PbTi4(PO4)6 (R-3), holes / r²SCAN+SOC (remark: The holes are so heavy that they may hop rather than move in bands, which the calculation assumes) / Seebeck coefficient (1e+18 cm⁻³ doping, 300 K) 767 μV/K / Seebeck coefficient (1e+19 cm⁻³ doping, 300 K) 569 μV/K / Seebeck coefficient (1e+20 cm⁻³ doping, 300 K) 370 μV/K / Seebeck coefficient (1e+21 cm⁻³ doping, 300 K) 172 μV/K
Ca₅P₈ (C2/m) / r²SCAN / specific heat capacity at room temperature 0.651 kJ/(kg K)